| Formula | Space group | Method | Plasma frequency [eV] | Root-mean-square Fermi velocity [×10⁵ m/s] | Product of electrical resistivity ρ and carrier mean free path λ [×10⁻¹⁶ Ω m²] | Minimum plasma frequency [eV] | Plasma frequency along the direction where it is highest [eV] | ρλ along the most favorable axis [×10⁻¹⁶ Ω m²] |
|---|---|---|---|---|---|---|---|---|
| Ta3CrGa2C2 | P3m1 | r²SCAN | 3.23 | 3.89 | 21.6 | 0.87 | 3.91 | 15.0 |